DFT results

[ωB97X-D3(BJ)] protolytic cleavage of a ligand from Al(CH3)3 by HN(CH3)2 yielding Al(N(CH3)2)(CH3)2 and CH4 in the gas phase: entropy change of the reaction at 298 K and 1 bar = -38.0 J/(mol K), vibrational zero-point term in Δ_rH = -0.2 kJ/mol
[ωB97X-D3(BJ)] gas-phase protolysis RhCp(CO)2 + HCOOH → Rh(HCOO)(CO)2 + CpH: entropy change of the reaction at 298 K and 1 bar = -7.0 J/(mol K), vibrational zero-point term in Δ_rH = -2.3 kJ/mol
[ωB97X-D3(BJ)] ligand redistribution Ga(CH3)3(g) + SiCl4(g) → Ga(CH3)2Cl(g) + SiCl3CH3(g): entropy change of the reaction at 298 K and 1 bar = 11.3 J/(mol K), vibrational zero-point term in Δ_rH = 4.5 kJ/mol
[ωB97X-D3(BJ)] gas-phase conversion of TiF4 to Ti(OOH)F3 via protonolysis by H2O2 with release of HF: entropy change of the reaction at 298 K and 1 bar = -4.4 J/(mol K), vibrational zero-point term in Δ_rH = -4.7 kJ/mol
[ωB97X-D3(BJ)] MoBr4 + CH3 → MoBr3 + CH3Br (abstraction, gas phase): entropy change of the reaction at 298 K and 1 bar = 18.0 J/(mol K), vibrational zero-point term in Δ_rH = 17.7 kJ/mol
[ωB97X-D3(BJ)] the gas-phase ligand exchange SnCl2 + BH3 → SnHCl + BH2Cl: entropy change of the reaction at 298 K and 1 bar = 15.0 J/(mol K), vibrational zero-point term in Δ_rH = -1.9 kJ/mol
[ωB97X-D3(BJ)] homogeneous gas reaction WO2Cl2 + BCl3 → WO(BCl2O)Cl3 (addition route): entropy change of the reaction at 298 K and 1 bar = -169.7 J/(mol K), vibrational zero-point term in Δ_rH = 5.4 kJ/mol
[ωB97X-D3(BJ)] ligand redistribution GaF3(g) + Al(C2H5)3(g) → Ga(C2H5)F2(g) + Al(C2H5)2F(g): entropy change of the reaction at 298 K and 1 bar = 27.4 J/(mol K), vibrational zero-point term in Δ_rH = 3.9 kJ/mol
[ωB97X-D3(BJ)] gas-phase ligand exchange Ti(N(CH3)2)4 + SiH2Cl2 → Ti(N(CH3)2)3Cl + SiH2ClN(CH3)2: entropy change of the reaction at 298 K and 1 bar = 2.0 J/(mol K), vibrational zero-point term in Δ_rH = 5.8 kJ/mol
[ωB97X-D3(BJ)] the gas-phase oxidative addition Pt(CH3)2 + HCl → PtH(CH3)2Cl: entropy change of the reaction at 298 K and 1 bar = -132.0 J/(mol K), vibrational zero-point term in Δ_rH = 12.8 kJ/mol
[ωB97X-D3(BJ)] gas-phase ligand exchange ScCp3 + AlH3 → ScHCp2 + AlH2Cp: entropy change of the reaction at 298 K and 1 bar = 60.3 J/(mol K), vibrational zero-point term in Δ_rH = -1.6 kJ/mol
[ωB97X-D3(BJ)] gas-phase protolysis RhCp(CO)2 + CH3OH → Rh(CH3O)(CO)2 + CpH: entropy change of the reaction at 298 K and 1 bar = 26.1 J/(mol K), vibrational zero-point term in Δ_rH = -3.9 kJ/mol